DFT results

| compound | space group | system | method | result |
|---|---|---|---|---|
| MgTiIn2 | P4/mmm | (101) facet | GGA-PBEsol | E_vac − E_F 3.84 eV |
| AgCuZnSiTe4 | I-4 | - | r²SCAN | λ (r2SCAN, 0.1 holes/atom) 0.27; ω_log (r2SCAN, 0.1 holes/atom) 8.6 meV; T_c (anisotropic, r2SCAN, 0.1 holes/atom) 0.0 K; superconducting critical temperature T_c at a hole concentration of 0.1 per atom in r2SCAN 0.0 K |
| Ba2FeReO6 | Fm-3m | - | r2SCAN, with independent particles | extinction coefficient κ of the film at a wavelength of 365 nm 0.38; thin-film refractive index (n) at λ = 365 nm 2.72 |
| BaPd3Sb | Imma | - | r²SCAN | formation enthalpy -0.70 eV/atom |
| ordered ZnTe0.25S0.75 | R3m | - | Boltzmann equation in r2SCAN+rVV10 | proportion of κ_L due to wave-like phonon tunnelling at 300 K (Boltzmann equation, r2SCAN) 2.00 %; κ_ph anisotropy ratio (max/min, 300 K, r2SCAN-BTE) 1.43; lowest directional κ_L at 300 K (r2SCAN, phonon BTE) 8.93 W/m-K; average phonon linewidth-to-frequency ratio at 300 K from the Boltzmann transport equation with r2SCAN 1.80 %; mean phonon thermal conductivity κ_ph at 300 K calculated using r2SCAN with van der Waals corrections 11.5 W/m-K |
| LiVCl4 | C2/m | - | r2SCAN+rVV10 | mean atomic volume 20.7 Å3/atom |
| La2Sn2O7 | P21/c | gap: HSE06, wavelength: 589, thickness: 500 | r2SCAN with independent particles and HSE06's gap, where absorption reaches 1 per μm | photon energy at α = 1 × 10⁴ cm⁻¹ 3.83 eV |
| Ra5Nb4O15 | P-3m1 | temperature: 300, mass of: Ra, mass: 137.3 | Boltzmann equation in r2SCAN, with Ra's mass set to 137.3 | relative coherence contribution to the lattice thermal conductivity at 300 K (BTE, r2SCAN, one element's mass changed) 41.28 %; relative weight of four-phonon processes in the scattering of heat-conducting phonons at 300 K after changing the mass of one atomic species (r2SCAN Boltzmann transport) 23.4 %; Λ_50 at 300 K (phonon BTE, r2SCAN, mass of one element changed) 5.4 nm; BTE-calculated LTC along the a axis at 300 K using r2SCAN with one element assigned a different mass 1.55 W/m-K; b-axis lattice thermal conductivity at 300 K (BTE, r2SCAN) with the atomic mass of one element changed 1.55 W/m-K; c-axis lattice thermal conductivity at 300 K from the Boltzmann transport equation in r2SCAN with the atomic mass of one element altered 1.16 W/m-K |
| TmZr2Sn | Cmcm | - | r²SCAN | λ × mean-squared phonon energy 57.4 meV²; α²F-weighted log-average phonon energy from r2SCAN 15.2 meV |
| Cu2WO5 | C2/m | - | r²SCAN | compression modulus 65 GPa |
| Zr3TaN2 | P4/nmm | - | r²SCAN | average interband ε_2 from 800 to 2500 nm 35.7; average C_abs/V of a small sphere in water (λ = 700–1350 nm) 5.0 μm² per μm³; average C_abs/V of a small sphere in water (λ = 400–700 nm) 22.4 μm² per μm³ |
| Sr3P2O2S6 | C2/m | - | a calculation of effective masses (r2SCAN on HSE06's structure, without spin-orbit coupling) | absolute CBM offset between spin channels 0.00 eV; energy of the next band above the CBM at the same k-point, relative to the CBM 1.20 eV; minimum VB1–VB2 splitting over states near the VBM 0.77 eV; hole effective mass in the lightest direction 0.62 m₀; highest hole effective mass in any crystal direction 9.98 m₀; energy separation between the VBM and the opposite-spin valence band edge 0.00 eV |
| Li3Ir2In3 | R3m | - | r2SCAN+rVV10 | net magnetization 0.00 Bohr magnetons per atom |
| ordered Mg0.5Cd0.5Te | P-4m2 | - | PBEsol, with HSE06's band energies | n-type weighted mobility μ_n(m_d*/m_0)^(3/2) 34 cm²/Vs; electron mobility along the c axis of a tetragonal, trigonal or hexagonal crystal 540 cm²/Vs |
| Mg4Te3S | Pmm2 | - | Boltzmann equation in r2SCAN+rVV10 | proportion of κ_L due to wave-like phonon tunnelling at 300 K (Boltzmann equation, r2SCAN) 0.94 %; κ_ph anisotropy ratio (max/min, 300 K, r2SCAN-BTE) 1.37; lowest directional κ_L at 300 K (r2SCAN, phonon BTE) 6.97 W/m-K; average phonon linewidth-to-frequency ratio at 300 K from the Boltzmann transport equation with r2SCAN 0.87 %; mean κ_lat at T = 300 K obtained by solving the phonon Boltzmann equation with r2SCAN force constants 7.91 W/m-K |
| Pd5Al6 | P-3m1 | (01-14) surface | r²SCAN | surface formation energy 1.36 J m⁻² |